Computed values

* K2Ag4Se3 [C2/m]: r2SCAN meta-GGA 44 component of the elastic stiffness tensor in Voigt notation 12.3 GPa, 55 component of the elastic stiffness tensor in Voigt notation 12.4 GPa, 66 component of the elastic stiffness tensor in Voigt notation 9.7 GPa, 15 component of the elastic stiffness tensor in Voigt notation -0.7 GPa, 25 component of the elastic stiffness tensor in Voigt notation 1.1 GPa, 35 component of the elastic stiffness tensor in Voigt notation -0.8 GPa
* Ni2HfTe3 [P21/m]: r2SCAN+rVV10 net spin magnetic moment including spin–orbit interaction 0.75 μB per formula unit
* Co3 Ga4 Hf2 [Fmmm]: r2SCAN meta-GGA unsigned quadrupole coupling constant (QCC) of Ga 25.7 MHz, highest zero-field quadrupole resonance frequency of the Ga nuclei 13.5 MHz
* Ho1 K3 O8 P2 [P2_1/m]: r2SCAN meta-GGA avg. Bader vol. (K) 17.8 Å³, avg. Bader vol. (Ho) 12.9 Å³, avg. Bader vol. (P) 2.7 Å³, avg. Bader vol. (O) 15.1 Å³